First-principles data

| compound | symmetry | theory | result |
|---|---|---|---|
| Cd₃ZnCr₈S₁₆ | P6₃mc, no. 186 | r2SCAN meta-GGA | magnetic moment per atom 0.86 μ_B/atom |
| LaHg₂ | P6₃/mmc, no. 194 | r2SCAN meta-GGA | formation enthalpy -0.44 eV per atom |
| TiV2O4 | Fd-3m | r2SCAN meta-GGA | site magnetic moment (max.) 2.01 μ_B; saturation magnetization 0.00 T; energy of the lowest non-ferromagnetic order relative to the ferromagnetic state -266 meV per magnetic atom |
| RaCu2O3 | I41/amd | r2SCAN+U | incompressibility 103 GPa |